DFT results

DFT-r2SCAN run on Sc₂Ti₂CBi₂ [I4/mmm, no. 139] finished: avg. Bader charge (Sc) = 1.49 e, avg. Bader charge (Ti) = 1.26 e, avg. Bader charge (C) = -2.26 e, avg. Bader charge (Bi) = -1.62 e
DFT-r2SCAN run on ZnCoZr₂ [P4/mmm, no. 123] finished: avg. Bader charge (Zr) = 1.19 e, avg. Bader charge (Co) = -1.29 e, avg. Bader charge (Zn) = -1.10 e
r2SCAN+rVV10 run on ScCaTlCl₆ [P-31c, no. 163] finished: avg. Bader charge (Tl) = 0.80 e, avg. Bader charge (Ca) = 1.60 e, avg. Bader charge (Sc) = 2.02 e, avg. Bader charge (Cl) = -0.74 e
DFT-r2SCAN run on EuY3(PO4)4 [Cm] finished: avg. Bader charge (Eu) = 2.24 e, avg. Bader charge (Y) = 2.35 e, avg. Bader charge (P) = 3.88 e, avg. Bader charge (O) = -1.55 e
r2SCAN+rVV10 run on C₁₀H₁₀MnN₈O₆ [P-1, no. 2] finished: avg. Bader charge (Mn) = 1.57 e, avg. Bader charge (C) = 1.07 e, avg. Bader charge (O) = -1.28 e, avg. Bader charge (N) = -1.09 e, avg. Bader charge (H) = 0.42 e
r2SCAN+rVV10 run on Zr₂MgNa₂Te₆ [C2/m, no. 12] finished: avg. Bader charge (Na) = 0.85 e, avg. Bader charge (Mg) = 1.65 e, avg. Bader charge (Zr) = 1.86 e, avg. Bader charge (Te) = -1.18 e
DFT-r2SCAN run on CoSbP [P2₁/c, no. 14] finished: avg. Bader charge (Co) = -0.01 e, avg. Bader charge (Sb) = 0.41 e, avg. Bader charge (P) = -0.39 e
r2SCAN+rVV10 run on C₁₆H₁₅N₃ [P-1, no. 2] finished: avg. Bader charge (C) = 0.14 e, avg. Bader charge (H) = 0.05 e, avg. Bader charge (N) = -0.99 e
r2SCAN+rVV10 run on RuAg₂KBr₈ [P-1, no. 2] finished: avg. Bader charge (K) = 0.84 e, avg. Bader charge (Ag) = 0.58 e, avg. Bader charge (Ru) = 1.05 e, avg. Bader charge (Br) = -0.38 e
DFT-r2SCAN run on In₅MgSc₂ [Pbam, no. 55] finished: avg. Bader charge (Sc) = 1.34 e, avg. Bader charge (Mg) = 1.44 e, avg. Bader charge (In) = -0.83 e
r2SCAN+U run on FeCoCdF₆ [P4₂nm, no. 102] finished: avg. Bader charge (Cd) = 1.52 e, avg. Bader charge (Co) = 1.56 e, avg. Bader charge (Fe) = 1.61 e, avg. Bader charge (F) = -0.78 e
DFT-r2SCAN run on Al₃AuRh₂Zr₃ [P-62m, no. 189] finished: avg. Bader charge (Zr) = 1.60 e, avg. Bader charge (Rh) = -2.50 e, avg. Bader charge (Au) = -3.06 e, avg. Bader charge (Al) = 1.08 e
DFT-r2SCAN run on PdRh₃Sc₄ [R-3m, no. 166] finished: avg. Bader charge (Sc) = 1.58 e, avg. Bader charge (Rh) = -1.63 e, avg. Bader charge (Pd) = -1.42 e
r2SCAN+rVV10 run on BiSb₁₁ [Cm, no. 8] finished: avg. Bader charge (Bi) = 0.17 e, avg. Bader charge (Sb) = -0.02 e
DFT-r2SCAN run on Ga₁₀Ru₃Yb₂ [P4/mbm, no. 127] finished: avg. Bader charge (Yb) = 1.39 e, avg. Bader charge (Ru) = -0.87 e, avg. Bader charge (Ga) = -0.02 e
r2SCAN+rVV10 run on HgCdGeSe4 [I-4] finished: avg. Bader charge (Hg) = 0.41 e, avg. Bader charge (Cd) = 0.77 e, avg. Bader charge (Ge) = 1.01 e, avg. Bader charge (Se) = -0.55 e
DFT-r2SCAN run on AgHf₂Mg [P4mm, no. 99] finished: avg. Bader charge (Mg) = 1.40 e, avg. Bader charge (Ag) = -1.48 e
DFT-r2SCAN run on AgNiSe2 [P63/mmc] finished: avg. Bader charge (Ag) = 0.22 e, avg. Bader charge (Ni) = 0.60 e, avg. Bader charge (Se) = -0.41 e
DFT-r2SCAN run on La2Pd5Zn5 [Pmmm] finished: avg. Bader charge (La) = 1.55 e, avg. Bader charge (Pd) = -0.70 e, avg. Bader charge (Zn) = 0.08 e
DFT-r2SCAN run on AlGaBa₃Ge₂ [Imm2, no. 44] finished: avg. Bader charge (Ba) = 1.17 e, avg. Bader charge (Ga) = -0.89 e, avg. Bader charge (Al) = 0.82 e, avg. Bader charge (Ge) = -1.72 e
r2SCAN+rVV10 run on BiAg₅Te₆ [C2/m, no. 12] finished: avg. Bader charge (Ag) = 0.19 e, avg. Bader charge (Bi) = 0.71 e, avg. Bader charge (Te) = -0.28 e
DFT-r2SCAN run on K2CaP2O7 [P21/c] finished: avg. Bader charge (K) = 0.88 e, avg. Bader charge (Ca) = 1.67 e, avg. Bader charge (P) = 3.85 e, avg. Bader charge (O) = -1.59 e
r2SCAN+rVV10 run on C6H8N10O11 [P-1] finished: avg. Bader charge (C) = 0.96 e, avg. Bader charge (H) = 0.51 e, avg. Bader charge (O) = -0.57 e, avg. Bader charge (N) = -0.36 e
DFT-r2SCAN run on Pb₂UO₁₁Te₃ [P2₁/c, no. 14] finished: avg. Bader charge (Pb) = 1.48 e, avg. Bader charge (U) = 3.07 e, avg. Bader charge (Te) = 2.36 e, avg. Bader charge (O) = -1.19 e